Simulation summary

- Nb8Sn3AuC4 in Imm2, at 6 GPa: HSE theoretical band gap 0.00 eV
- C22H19NOSe in P1: r2SCAN+D3(BJ) theoretical band gap 2.30 eV
- Au4Ge in I4/m, on the lattice of Au4Sn: AM05 theoretical band gap 0.00 eV
- W3VCrN5 in R3m, at 3 GPa: GGA-PBEsol (remark: not the ground state) theoretical band gap 0.00 eV
- TlCrF6 in R-3, +1.5% biaxial strain in the (0001) plane, other dimensions held: HSE theoretical band gap 3.27 eV
- Na2Y2SbCl5 in I4/mmm, at 1 GPa: evGW@r2SCAN theoretical band gap 1.15 eV
- MoWCo3 in Cc: BLYP theoretical band gap 0.00 eV
- Fe5Ru4Si3 in Imm2: optPBE-vdW theoretical band gap 0.00 eV
- TiMnAs in P-62m, spins up-up-down: DFT-LDA theoretical band gap 0.00 eV
- TaRh5 in Cmmm, +1% biaxial strain in the (010) plane: HSE theoretical band gap 0.00 eV
- NbCoCu4 in F-43m, -3% biaxial strain in the (001) plane: HSEsol theoretical band gap 0.00 eV
- Y2FePt3Si4 in P-4m2: DFT-LDA theoretical band gap 0.00 eV